AM05 gives BeZnS2 in #160 (+1% biaxial strain in the (0001) plane) a hole mass (harmonic mean over directions) of 0.473 m_e, an energy relative to the unstrained cell of 1.891 meV/atom and a mean in-plane stress, positive in tension of 1.804 GPa. mBJ gives spinel MgGa2O4 in #227 (-2% biaxial strain in the (001) plane) a mean electron effective mass of 0.39 m_e. Tersoff (force field) predicts that SiC7 in #215 has a volume of 6.7 Å³/atom. PBEsol gives NbSi5C3Ge3 in #156 a volume of 14.4 Å³/atom. SevenNet-0 (machine-learned potential) predicts that Ta2O5 in #65 has an energy relative to the I4/mmm structure of -104.4 meV/atom. PBE predicts that ordered LiAgSnSb1.5As0.5 in #42 (-2.4% biaxial strain in the (100) plane) has a longest distance from Li to its first shell of neighbours of 3.383 Å and a strain normal to the (100) plane of 2.348 %. PBE predicts that SbNb2AsO10 in #6 has a formation energy of -1.82 eV/atom. PBEsol predicts that NaNiO2 in #14 (+3% biaxial strain in the (001) plane, other dimensions held) (remark: doubtful) has a density of states within about 0.2 eV of the Fermi level of 0.152 states/eV per atom and a spin polarisation near the Fermi level of 89.05 %. PBE gives ordered Cd0.5Zn0.5S in #46 an energy relative to the P-4m2 order of 7.716 meV/atom. rSCAN gives Li2BeSiO4 in Pc (+1.5% uniaxial strain along [010]) a theoretical band gap of 6.74 eV. PET-MAD-S 1.6+D3(BJ) (machine-learned potential) predicts that PbSi4C5 in I-4m2 has a shear modulus (Hill average) of 139.1 GPa, a Young's modulus (Hill average) of 335.7 GPa, an elastic constant C11 of 424.7 GPa, an elastic constant C12 of 29.87 GPa, an elastic constant C13 of 121.2 GPa and an elastic constant C33 of 321.4 GPa. vdW-DF-cx gives CoPt3GeSi3 in Pm a formation energy of -0.60 eV/atom.